{"formula": "amorphous In91W9 oxide", "xc": "r2SCAN+rVV10", "remark": "a learned potential made the glass", "density [g/cm3]": 7.010, "modulus of elasticity [GPa]": 105, "average cation CN": 5.66, "mean bond length ⟨d⟩ [angstrom]": 2.131, "energy of formation ΔEf [eV per atom]": -1.85}
{"formula": "amorphous Zn0.5Ga0.27Si0.17Ge0.06O1.36", "xc": "r2SCAN meta-GGA", "remark": "a learned potential made the glass", "zero-frequency dielectric constant": 10.3}
{"formula": "amorphous Hf0.7Ta0.3O2.15", "xc": "r2SCAN with HSE06's shift", "remark": "a learned potential made the glass", "calculated optical band gap Eg from the Tauc plot [eV]": 4.90, "n(633 nm)": 2.085}
{"formula": "amorphous Si30S38Se32", "xc": "r2SCAN with HSE06's shift", "remark": "a learned potential made the glass; this method failed a lab check: Tauc gap, between like materials", "calculated optical band gap Eg from the Tauc plot [eV]": 2.89}
{"formula": "amorphous Ta0.67Ba0.33O2", "xc": "r2SCAN+rVV10", "remark": "a learned potential made the glass", "density [g/cm3]": 6.883, "modulus of elasticity [GPa]": 62.0, "average cation CN": 6.31, "mean bond length ⟨d⟩ [angstrom]": 2.306, "energy of formation ΔEf [eV per atom]": -3.18}
{"formula": "amorphous Sb37Te63", "xc": "r2SCAN with HSE06's shift", "remark": "a learned potential made the glass", "n(1550 nm)": 5.182}
{"formula": "amorphous silicon aluminum oxynitride (Al/(Si+Al) = 0.1, N/(N+O) = 0.9)", "xc": "r2SCAN+rVV10", "remark": "a learned potential made the glass", "density [g/cm3]": 3.011, "modulus of elasticity [GPa]": 237, "average cation CN": 4.03, "mean bond length ⟨d⟩ [angstrom]": 1.747, "energy of formation ΔEf [eV per atom]": -1.25}
{"formula": "amorphous Ti0.37Ta0.33Nb0.3O2.31", "xc": "r2SCAN with HSE06's shift", "remark": "a learned potential made the glass", "calculated optical band gap Eg from the Tauc plot [eV]": 4.19, "n(633 nm)": 2.220}
{"formula": "amorphous Te0.47As0.45Si0.08", "xc": "a learned potential", "density [g/cm3]": 5.036, "number density (ρN) [atoms/nm³]": 31.62, "⟨CN⟩": 2.699}
{"formula": "amorphous Zr57Al43 oxide", "xc": "r2SCAN with HSE06's shift", "remark": "a learned potential made the glass", "calculated optical band gap Eg from the Tauc plot [eV]": 5.37, "n(633 nm)": 2.006}
{"formula": "amorphous Se0.57Sb0.27Ge0.16", "xc": "r2SCAN with HSE06's shift", "remark": "a learned potential made the glass", "n(1550 nm)": 3.326}
{"formula": "amorphous Hf0.45Nb0.31Zr0.24O2.16", "xc": "r2SCAN with HSE06's shift", "remark": "a learned potential made the glass", "calculated optical band gap Eg from the Tauc plot [eV]": 4.30, "n(633 nm)": 2.202}